compound & symmetry & system & functional & remark & result \\
\hline
beta-Ga2O3 & C2/m & gold substituting for gallium (AuGa), charge +2, on the Ga site with 6 O at 1.94 to 2.07 Å, atom: Ga with 6 O at 1.90 to 2.17 Å, 3.2 Å from the defect & DFT-r2SCAN & - & Bader charge of Ga (ground state) 1.99 e; change in the Bader charge of Ga (from the perfect crystal) -0.01 e \\
GaN & - & pair made of fluorine substituting for nitrogen and phosphorus substituting for nitrogen (FN–PN), charge 0, atom: Ga with 2 N at 1.98 to 1.99 Å, 1 P at 2.28 Å, 1 Ga at 2.51 Å and 1 F at 2.56 Å, 2.3 Å from the defect & DFT-r2SCAN & - & Bader charge of Ga (ground state) 0.91 e; change in the Bader charge of Ga (from the perfect crystal) -0.70 e \\
GaAs & - & pair made of nitrogen substituting for arsenic and a vacancy on the arsenic sublattice (NAs–VAs), charge -1, atom: Ga with 1 N at 2.11 Å, 2 As at 2.54 to 2.72 Å and 1 Ga at 2.86 Å, 2.1 Å from the defect & DFT-r2SCAN & - & Bader charge of Ga (ground state) 0.63 e; change in the Bader charge of Ga (from the perfect crystal) -0.04 e \\
a-InGaZnO4 functionalized with OH at 6.9 groups/nm² & - & surface Ga atom (bonded to 3 O, and to N of the adsorbate; 1.0 Å below the adsorbate-free surface's top heavy atom) beside the adsorbed product of the step O-H* + Ti(NMe2)4 → O-Ti(NMe2)3* + HNMe2, areal coverage of 0.86 per square nanometer & r²SCAN on r²SCAN+rVV10 geometries & one small patch, and a learned potential made the glass; the surface is metastable, as it has a lower form; the product may have lower forms & Bader charge of Ga (ground state) 1.84 e; Bader charge of Ga (with the core hole, counting its charge) 2.21 e \\